NiCuSnBi (Pmm2) by GGA-PBE → mean atomic volume 19.7 A^3/atom
KNaBi2Hf4O12 (Pmm2), (100)-plane biaxial strain: -0.5% by GGA-PBEsol → mean atomic volume 13.8 A^3/atom
Fe2MnAs2O10 (Fddd) by PBE+U → mean atomic volume 12.0 A^3/atom
GaAlP2 (Cm) by PET-MAD-S 1.6 (machine-learned potential) → mean atomic volume 20.4 A^3/atom
SiWO5 (I4mm), at 15 GPa by GGA-PBEsol → mean atomic volume 13.6 A^3/atom
InAlSb2 (P3m1), ordered, space group P3m1, 17% unlike pairs by PET-MAD-S 1.6 (machine-learned potential) → mean atomic volume 32.2 A^3/atom
Ga3Al (P-6m2) by PET-OMat-S (machine-learned potential) → mean atomic volume 18.5 A^3/atom
CaMgZn4As4 (P2/m), (001)-plane biaxial strain: -2.4% by GGA-PBEsol → mean atomic volume 18.9 A^3/atom
TaCo (Pm-3m) by GGA-PBEsol (remark: not the ground state) → mean atomic volume 14.0 A^3/atom
NbMnC (Pnc2) by GGA-PBEsol → mean atomic volume 11.6 A^3/atom
Ti3CN2 (C2/m) by GFN1-xTB (tight binding) → mean atomic volume 9.4 A^3/atom
AsSb3SeTe5 (Cm) by PBE+D3(BJ) → mean atomic volume 29.2 A^3/atom